{"compound": "orthorhombic Hg3SeTe2", "space_group": "No. 44", "system": "Bi at the Te position (Bi_Te), substituted fraction x = 1/10", "method": "HSE06 hybrid DFT", "theoretical gap between the highest occupied and lowest unoccupied levels [eV]": 0.000}
{"compound": "tetragonal ordered Ge0.25Si0.75", "space_group": "No. 115", "method": "GFN1-xTB (tight binding)", "theoretical gap between the highest occupied and lowest unoccupied levels [eV]": 0.147}
{"compound": "chalcopyrite-type ZnSiP2", "system": "Pt at the Zn position (Pt_Zn), substituted fraction x = 1/8", "method": "HSE06 hybrid DFT", "theoretical gap between the highest occupied and lowest unoccupied levels [eV]": 0.000}
{"compound": "tetragonal GaAuTe2", "space_group": "No. 122", "system": "Hg at the Ga position (Hg_Ga), substituted fraction x = 1/8", "method": "HSE06 hybrid DFT", "theoretical gap between the highest occupied and lowest unoccupied levels [eV]": 0.000}